crystal, case, functional, remark, reaction energy ΔE for taking up the ligand [eV]
unmodified anatase TiO2(101), "reaction Ti(OCH3)* + CH3OH(g) → Ti(OCH3)2* + H* (on O) at a top Ti atom (originally bonded to 5 O), 1.55 nm² cell", RPBE//r²SCAN+rVV10, not checked against measurements, -0.43
GaF3(01-12) surface at its five-coordinated site, "reaction Ga(hfac)* + F* + Hhfac(g) → Ga(hfac)2* + HF(g) at a top Ga atom (originally bonded to 5 F), 2.01 nm² cell", r²SCAN+rVV10, not checked against measurements; a state may be metastable, 0.64
clean MgO(100) slab, "reaction Mg(tfac)* + Htfac(g) → Mg(tfac)2* + H* (on O) (tfac = trifluoroacetylacetonate) at a top Mg atom (originally bonded to 5 O), 1.41 nm² cell", HSE06-D3(BJ)//r²SCAN+rVV10, not checked against measurements; a state may be metastable; crowded by its periodic images, -1.37
SnF4(001), "reaction Sn(CH3)3* + F* + CH4(g) → Sn(CH3)4* + HF(g) at a top Sn atom (originally bonded to 6 F), 1.65 nm² cell", HSE06-D3(BJ)//r²SCAN+rVV10, "not checked against measurements; a state is an ion pair, not a neutral adsorbed molecule; a state may be metastable", 1.17